Calculated properties

With r2SCAN+rVV10, we obtain for the reaction SiHCl(g) + H* → SiH2Cl* (insertion in a surface bond) at a surface Si atom on (111)-oriented Si surface capped with H atoms (1.15 nm² cell) a Si-Si distance at the transition state (a bond that the reaction forms) of 2.39 Å, a TS bond length of the new Si-H bond of 1.68 Å and a saddle-point distance R(Si···H) of the bond broken in the reaction of 1.72 Å.